First-principles data

compound	case	method	remark	result
Si(001)-(2×1):H at an in-plane strain of −3.0%	reaction H* + H* → H2(g) (recombinative desorption) at the two atoms of one dimer (Si-H and Si-H), 2.22 nm² surface cell	rev-vdW-DF2//r²SCAN+rVV10	r2SCAN+rVV10 missed its lab check on barriers	activation energy barrier (Ea) 2.52 eV; reverse barrier from the adsorbed products 0.65 eV
Si₀.₅Ge₀.₅(100)-(2×1) with its dimer atoms each bearing one F	etch step (*Si)2(*SiF)GeF + F(g) → (*Si)2GeF2 + *SiF• (F• breaking the Ge-Si dimer bond, from the Ge side), initial first coordination shell of one Ge: F at 1.74 Å and Si at 2.40, 2.41, 2.46 Å, in-plane cell area 1.22 nm²	r²SCAN+rVV10	this method missed its lab check on barriers; a barrierless path may exist; its electronic state is in doubt; one random arrangement of the alloy; semilocal DFT tends to lower or remove radicals' barriers	ETS − EIS 0.14 eV; transition state energy with respect to the separated reactants -2.76 eV; barrier height for the reverse reaction 0.46 eV
H-terminated Ge(100)-(2×1) (one H per dimer atom)	etch step (*Ge)2(*GeH)GeH + HF(g) → (*Ge)2(*GeH)GeF + H2(g) (HF replacing H), 1.28 nm² surface cell	HSE06-D3(BJ)//r²SCAN+rVV10 with a CCSD(T) cluster correction	r2SCAN+rVV10 missed its lab check on barriers	Ea (from the adsorbed state) 1.80 eV; TS energy relative to isolated reactants 1.64 eV; reverse barrier from the adsorbed products 1.93 eV
a-InGaZnO₄ with 6.9 OH/nm²	reaction O-H* + ZnEt2 → O-ZnEt* + C2H6 (first ligand exchange), 1.16 nm² surface cell	rev-vdW-DF2//r²SCAN+rVV10	r2SCAN+rVV10 missed its lab check on barriers; one patch of a glass that a learned potential made	Ea from the adsorbed state 0.53 eV; ETS relative to separated reactants -0.41 eV; reverse barrier from the adsorbed products 1.22 eV; energetic span δE, max(Ej − Ei) with state j after state i, desorption included 0.53 eV
clean Ru(0001) surface	reaction ethanedithiol → C2H5S2* + H* (by C-H scission; ethanedithiol = 1,2-ethanedithiol), 1.01 nm² supercell	rev-vdW-DF2//r²SCAN+rVV10	r2SCAN+rVV10 missed its lab check on barriers	activation barrier relative to the adsorbed state 0.48 eV; ETS relative to the separated reactants -2.10 eV
methylated amorphous SiO2 (a model of SiOCH), with 2.8 Si-CH3 and 1.4 OH per nm²	reaction Si(OH)(OtBu)3 → C12H27O4Si* + H* (by O-H scission, opening one of the surface's Si-O bonds; Si(OH)(OtBu)3 = tris(tert-butoxy)(hydroxy)silane), 1.45 nm² cell	rev-vdW-DF2//r²SCAN+rVV10	r2SCAN+rVV10 missed its lab check on barriers; a lower path may exist; one patch of a glass that a learned potential made; the slab may have a lower form	activation barrier relative to the adsorbed state 1.46 eV; ETS relative to the separated reactants 0.47 eV
amorphous Al2O3 with 7.2 OH per nm²	reaction MoOCl4 → MoOCl3* + Cl*, 1.11 nm² cell	rev-vdW-DF2//r²SCAN+rVV10	r2SCAN+rVV10 missed its lab check on barriers; includes a surface proton's move; one patch of a glass that a learned potential made; the saddle may be that of another motion; the slab has a lower form	activation barrier relative to the adsorbed state 1.19 eV
clean Mo(110) surface	reaction Hf(NEtMe)4 → C12H31HfN4* + H* (by C-H scission; Hf(NEtMe)4 = tetrakis(ethylmethylamido)hafnium), 1.12 nm² supercell	rev-vdW-DF2//r²SCAN+rVV10	r2SCAN+rVV10 missed its lab check on barriers; crowded by its periodic images	activation barrier relative to the adsorbed state 0.45 eV; ETS relative to the separated reactants -2.73 eV
Cl-passivated Si(001)-(2×1) with one C atom immediately below the reaction site	reaction SiH4(g) + Cl* → H* + SiH3Cl(g) (exchange with a surface group; the two bonds swap partners) at a surface Si atom, 2.36 nm² surface cell	RPBE//r²SCAN+rVV10	not checked against measurements	Ea from the adsorbed state 2.03 eV; ETS relative to separated reactants 2.11 eV; reverse barrier from the adsorbed products 2.31 eV; energetic span δE, max(Ej − Ei) with state j after state i, desorption included 2.11 eV
clean Co(0001) surface	reaction Ru(tmm)(CO)3 → C7H5O3Ru* + H* (by C-H scission; Ru(tmm)(CO)3 = tricarbonyl(trimethylenemethane)ruthenium), 0.84 nm² supercell	rev-vdW-DF2//r²SCAN+rVV10	r2SCAN+rVV10 missed its lab check on barriers; the adsorbed molecule has a nearly broken bond	activation barrier relative to the adsorbed state 0.49 eV
monoclinic HfO₂(1̄11) with hydroxyl coverages of 2.3 OH/nm² (terminal) and 2.3 OH/nm² (bridging)	reaction (O)2Hf(NMe2)2* + H2O → (O)2Hf(NMe2)(OH)* + HNMe2 (co-reactant's ligand exchange; following O-H* + Hf(NMe2)4 → O-Hf(NMe2)3* + HNMe2 and then O-H* + O-Hf(NMe2)3* → (O)2Hf(NMe2)2* + HNMe2; the grafted Hf is bonded to four O of the surface), 1.31 nm² surface cell	r²SCAN+rVV10	this method missed its lab check on barriers; the barrier may be largely the molecule's release from another site	Ea from the adsorbed state 0.83 eV; ETS relative to separated reactants -0.73 eV; reverse barrier from the adsorbed products 1.01 eV; energetic span δE, max(Ej − Ei) with state j after state i, desorption included 1.25 eV
amorphous Si₃N₄, surface groups: 4.3 NH₂/nm² + 4.3 NH/nm²	reaction N-H* + Mo(NtBu)2(NMe2)2 → N-Mo(NtBu)2(NMe2)* + HNMe2 (Mo(NtBu)2(NMe2)2 = bis(tert-butylimido)bis(dimethylamido)molybdenum), 2.33 nm² supercell	ωB97M-V//r²SCAN+rVV10	r2SCAN+rVV10 missed its lab check on barriers; its edge-sharing tetrahedra may be unusually reactive; one patch of a glass that a learned potential made; the slab has a lower form	activation barrier relative to the adsorbed state 0.79 eV; ETS relative to the separated reactants -0.42 eV